Computed values

m-Hf₀.₅Zr₀.₅O₂ (110) slab in vacuum (P21/c, 10 cation layers), interleaved Hf and Zr atomic planes, adsorbate-free | r²SCAN+rVV10 (remark: not checked against measurements) | CN_eff (cation layer 7 from the higher-E_vac side): 6.7 | CN_eff (cation layer 8 from the higher-E_vac side): 6.7 | CN_eff (cation layer 9 from the higher-E_vac side): 6.5 | CN_eff (cation layer 10 from the higher-E_vac side): 5.3
slab model of the orthorhombic Pca21 ZrO₂ (101) surface (free-standing, 8 cation layers), c as the polar axis, uptake of 1 NH₃ per surface in a 37 Å² cell | r²SCAN+rVV10 (remark: not checked against measurements; it may have no barrier to the lower form; only metastable) | layer-resolved ECoN, cation layer 7 from the positive (P+) polar surface: 6.3 | layer-resolved ECoN, cation layer 8 from the positive (P+) polar surface: 5.4
a free-standing (011) film of 8 cation layers cut from polar orthorhombic (Pca21) HfO2, polar axis c, 1×2 cell, with 1 × (O²⁻ added on the positive face and O²⁻ taken off on the negative face) per 74 Å² cell | r²SCAN+rVV10 (remark: not checked against measurements) | layer-resolved ECoN, cation layer 7 from the positive (P+) polar surface: 6.4 | layer-resolved ECoN, cation layer 8 from the positive (P+) polar surface: 5.0